1. amorphous phase of In-Ga-Zn-O with 3:2:1 cation stoichiometry, 12 Zn atoms, quenched sample no. 3, free of defects: LAK on r2SCAN geometries (remark: such values missed their lab check; a learned potential made the glass) mean absolute ⁶⁷Zn quadrupolar coupling constant C_Q over all sites 21.6 MHz, site-averaged magnitude of the ⁶⁷Zn NMR quadrupolar coupling C_Q (9 sites with 4 O in the first coordination shell) 24.1 MHz, site-averaged magnitude of the ⁶⁷Zn NMR quadrupolar coupling C_Q (3 sites with 5 O in the first coordination shell) 14.1 MHz
2. a-Ga-Zn-O (cation ratio Ga:Zn = 5:1), 12 Zn atoms, quenched sample no. 3, free of defects: LAK on r2SCAN geometries (remark: such values missed their lab check; a learned potential made the glass) mean absolute ⁶⁷Zn quadrupolar coupling constant C_Q over all sites 20.0 MHz, site-averaged magnitude of the ⁶⁷Zn NMR quadrupolar coupling C_Q (7 sites with 4 O in the first coordination shell) 19.7 MHz, site-averaged magnitude of the ⁶⁷Zn NMR quadrupolar coupling C_Q (4 sites with 5 O in the first coordination shell) 19.7 MHz
3. a-Ga-Zn-O (cation ratio Ga:Zn = 1:1), non-defective: LAK on r2SCAN geometries (remark: such values missed their lab check; a learned potential made the glass) maximum mean magnitude of the ⁶⁷Zn nuclear quadrupole coupling constant C_Q over 8 quenched samples 23.9 MHz, 1σ spread of the average magnitude of the ⁶⁷Zn nuclear quadrupole coupling constant (C_Q) over 8 quenched structures 1.2 MHz, mean size of the quadrupole coupling C_Q of ⁷¹Ga, mean over 8 quenched samples 15.8 MHz, mean size of the quadrupole coupling C_Q of ⁷¹Ga, lowest of 8 quenched samples 14.0 MHz, mean size of the quadrupole coupling C_Q of ⁷¹Ga, highest of 8 quenched samples 16.9 MHz, 1σ sample-to-sample spread in the mean absolute ⁷¹Ga quadrupolar coupling constant C_Q across 8 quenched samples 1.0 MHz
4. amorphous Ga-Zn oxide (Ga:Zn = 1:5), 60 Zn atoms, defect-free, quenched sample 7: r2SCAN with semicore states (remark: such values missed their lab check; a learned potential made the glass) mean absolute ⁶⁷Zn quadrupolar coupling constant C_Q over all sites 22.8 MHz, site-averaged magnitude of the ⁶⁷Zn NMR quadrupolar coupling C_Q (53 sites with 4 O in the first coordination shell) 21.8 MHz, site-averaged magnitude of the ⁶⁷Zn NMR quadrupolar coupling C_Q (5 sites with 5 O in the first coordination shell) 21.7 MHz
5. amorphous phase of In-Ga-Zn-O with 1:4:1 cation stoichiometry, non-defective: r²SCAN (remark: such values missed their lab check; a learned potential made the glass) maximum mean magnitude of the ⁶⁷Zn nuclear quadrupole coupling constant C_Q over 8 quenched samples 26.2 MHz, 1σ spread of the average magnitude of the ⁶⁷Zn nuclear quadrupole coupling constant (C_Q) over 8 quenched structures 2.2 MHz, mean size of the quadrupole coupling C_Q of ⁷¹Ga, mean over 8 quenched samples 16.2 MHz, mean size of the quadrupole coupling C_Q of ⁷¹Ga, lowest of 8 quenched samples 15.8 MHz, mean size of the quadrupole coupling C_Q of ⁷¹Ga, highest of 8 quenched samples 17.3 MHz, 1σ sample-to-sample spread in the mean absolute ⁷¹Ga quadrupolar coupling constant C_Q across 8 quenched samples 0.5 MHz
6. amorphous phase of In-Ga-Zn-O with 2:3:1 cation stoichiometry, 12 Zn atoms, quenched sample no. 4, free of defects: LAK on r2SCAN geometries (remark: such values missed their lab check; a learned potential made the glass) mean absolute ⁶⁷Zn quadrupolar coupling constant C_Q over all sites 21.5 MHz, site-averaged magnitude of the ⁶⁷Zn NMR quadrupolar coupling C_Q (9 sites with 4 O in the first coordination shell) 22.0 MHz, site-averaged magnitude of the ⁶⁷Zn NMR quadrupolar coupling C_Q (3 sites with 5 O in the first coordination shell) 19.9 MHz